[r2SCAN meta-GGA] As₂GaIn in P3m1, no. 156, biaxially strained by +0.75% in the (11-20) plane: calculated band gap = 0.00 eV [expt.: Ga0.5In0.5As (alloy, F-43m): band gap = 0.72 eV (polycrystal, 300 K, direct, n = 5e16 to 2.5e18 cm-3, photoconductivity)]
[WC] Ge2SiN4 in Imma, started as Imma (form 1): calculated band gap = 2.29 eV
[GLLB-SC] cubic perovskite cesium lead tribromide, -0.8% strain applied along the [111] axis: electron band mass = 0.25 m_e
[HSE06@PBE] GeO₄Si in I4₁md, no. 109, -2% strain applied along the [001] axis: calculated band gap = 5.26 eV
[r2SCAN meta-GGA] sodium bismuth sulfide (NaBiS₂) in R-3m, no. 166: V/N = 23.8 Å3/atom
[rigid-ion Morse (force field)] tetragonal BTO in P4mm, no. 99, (001)-plane biaxial strain: +2%, cell clamped out of plane (remark: doubtful): energy relative to the unstrained structure = 10.70 meV per atom, avg. in-plane stress (+ = tension) = 6.327 GPa
[r2SCAN meta-GGA] Ge₅Li₁₈Si₃ in P3m1, no. 156: density of states within about 0.4 eV of the Fermi energy = 0.195 states/eV per atom
[HSE06 hybrid DFT] As₂Br₂GaTa in Pm, no. 6, at 0.5 gigapascals: calculated band gap = 0.73 eV